Computed values

rev-vdW-DF2 predicts that the (11-20) PtSeTe surface (P3m1, no. 156) (5.9 Å thick) has an electronic density of states near the Fermi level (within about 0.2 eV) of 0.346 states/eV per atom.

PBEsol+U gives the (001) ZnSn2O5 surface (Cmcm, no. 63) (15.6 Å thick) a VBM depth below vacuum of 6.60 eV.

PBEsol gives the (010) PbSi2Ge3 surface (Imm2, no. 44) (18.4 Å thick) an electronic density of states near the Fermi level (within about 0.2 eV) of 0.168 states/eV per atom.

PET-OMat-S (machine-learned potential) predicts that MnV3Fe4Co4Si4 (P-43m, no. 215) has a V/N of 11.2 Å^3/atom.

PBE predicts that the (010) TaVO5 surface (P21/m, no. 11) (9.4 Å thick) has a VBM depth below vacuum of 6.44 eV.

PBEsol gives the (010) TiVO4 surface (Cmmm, no. 65) (9.8 Å thick) a γ_surf of 0.53 J/m².

PBE gives the (110) zinc blende cuprous chloride surface (F-43m, no. 216) (9.6 Å thick) (remark: doubtful: the cells may differ in a second way, such as a distortion that only some of them made, so their differences needn't come from the stated change) a γ_surf of -0.03 J/m².

PBEsol predicts that the (010) PtPdGeSi surface (Pmc21, no. 26) (6.1 Å thick) has an electronic density of states near the Fermi level (within about 0.2 eV) of 0.441 states/eV per atom.

PBE predicts that Zn substituting for Al (next to 4 N) in Ga4Al2N5P (P3m1) (1 in 8) has an electronic density of states near the Fermi level (within about 0.4 eV) of 0.040 states/eV per atom.

PET-OMAD-S (machine-learned potential) gives a neutral arsenic vacancy defect in InAl3N3As (P3m1, no. 156) (+3% biaxial strain in the (0001) plane of the ordered structure, 32-atom supercell, referenced to the pure elements) a formation enthalpy of 0.61 eV.

LDA predicts that Suzuki-type Na6MnCl8 has a calculated widest DOS gap near the Fermi level EF of 2.140 eV and a calculated energy gap between occupied and unoccupied states of 2.140 eV.

r²SCAN predicts that the (100) GaAl4Sb5 surface (Imm2, no. 44) (8.7 Å thick) has a mean nearest-neighbour (NN) spacing of 2.656 Å, a vertical distance between the film's topmost and bottommost nuclei of 7.128 Å and a smallest interatomic separation of 2.632 Å.

LDA gives μ-Fe7Mo6 an electronic density of states near the Fermi level (within about 0.4 eV) of 1.257 states/eV per atom, a near-EF spin polarization of -4.57 % and a largest local magnetic moment (spin contribution) of 0.627 Bohr magnetons.

LDA gives the (010) AgTlSe surface (Pnma, no. 62) (6.9 Å thick) a conduction band minimum below the vacuum level of 4.18 eV.

PBE+D3 gives nitrogen-site selenium in wurtzite aluminum nitride (P63mc, no. 186) (doped at 1 in 18, biaxially strained by +0.75% in the (0001) plane) (remark: doubtful) a cell spin magnetic moment of 0.333 Bohr magnetons and a largest local magnetic moment (spin contribution) of 0.009 Bohr magnetons.

r²SCAN predicts that the (11-20) Co2Al surface (P-3m1, no. 164) (5.9 Å thick) has an electronic density of states near the Fermi level (within about 0.2 eV) of 0.654 states/eV per atom, a near-EF spin polarization of -43.59 % and a largest local magnetic moment (spin contribution) of 2.105 Bohr magnetons.

PBEsol predicts that the (110) Fe3Ni2 surface (I4/mmm, no. 139) (3.5 Å thick) has a net spin moment of 2.03 μ_B/atom.

LDA gives the (010) CsRbSiBrI5 surface (Imm2, no. 44) (4.0 Å thick) a conduction band minimum below the vacuum level of 4.78 eV.

PBEsol gives the (10-10) α-gallium(III) nitride surface (11.0 Å thick) a γ_surf of 1.77 J/m².

PBE predicts that the (010) TiPdSi2 surface (P21/m, no. 11) (5.3 Å thick) has an electronic density of states near the Fermi level (within about 0.2 eV) of 0.645 states/eV per atom.

r²SCAN predicts that Ga substituting for Al (4-fold site) in Al2NP (R3m) (1 in 26) has a ΔE_sub of 0.79 eV.

PBE gives the (001) surface of α-cristobalite SiO2 (P41212) (5.2 Å film) a conduction band minimum below the vacuum level of 4.33 eV. Experiment gives SiO2 (amorphous) an electron affinity of 0.9 eV (300 K, approximate).

LDA predicts that aluminum-site germanium in Mg2GaAl3O8 (R-3m, no. 166) (1 out of 6) (remark: doubtful) has a cell spin magnetic moment of 0.268 Bohr magnetons and a largest local magnetic moment (spin contribution) of 0.088 Bohr magnetons.

PBEsol gives a neutral Al-on-P antisite in InAl3PAs3 (Pm) (32-atom cell) (remark: doubtful: the moment doesn't fit the electron count, so bands are partly filled on this k-mesh) a cell spin magnetic moment of 1.879 Bohr magnetons and a largest local magnetic moment (spin contribution) of 0.134 Bohr magnetons.